r²SCAN+D3(BJ) run on Ca6SO2Br6 (space group P-31m), on the lattice of Ca6SO2Cl6 finished: mh* (harmonic average over directions) = 0.692 m_e, modulus of rigidity (Hill average) = 25.84 GPa, polycrystalline Young's modulus (Hill) = 67.19 GPa, C11 = 94.40 GPa, C12 = 39.68 GPa
M08-HX run on Hg4Cd2Se3S3 (space group P1, No. 1) finished: calculated direct band gap = 2.966 eV
PBEsol run on Ti3HfSiC2 (space group Cmcm, No. 63) finished: formation energy per atom = -0.9 eV per atom
SevenNet-l3i5 (machine-learned potential) run on Sc2PAlO6 (space group R3) finished: C44 = 21.79 GPa, VRH Poisson's ratio = 0.371, vL (polycrystal) = 6.678 km/s, transverse sound velocity vt of the polycrystalline aggregate = 3.025 km/s, θD from elastic constants = 448.3 K
r²SCAN+D3(BJ) run on C2H6Hg2O6Se2 (space group C2/c, No. 15), at 6 GPa finished: average volume per atom = 11 Å3/atom
PBEsol run on In6N2P3Sb (space group Pm, No. 6), -0.5% biaxial strain in the (010) plane finished: average volume per atom = 23 Å3/atom
B1WC run on Cs2Cu2HfTe4 (space group C222) finished: calculated direct band gap = 2.211 eV, median of the optical transition energies = 5.589 eV
PBEsol run on Na2ScFeO4 (space group P2/m) finished: maximum spin magnetic moment on a single atom = 3.970 Bohr magnetons
PBEsol run on As3N5 (space group C2/c, No. 15) finished: effective mass of electrons = 0.34 m_e
PBEsol run on CoMoTaTi (space group F-43m, No. 216) finished: formation energy per atom = -0.2 eV per atom
r²SCAN+rVV10 run on CrMo6Ta (space group C2/m, No. 12), C2/m order finished: density of states within about 0.4 eV of the Fermi energy = 0.526 states/eV per atom
PET-MAD-S 1.6 (machine-learned potential) run on Cu2ZnO4 (space group I41/a) finished: average volume per atom = 10 Å3/atom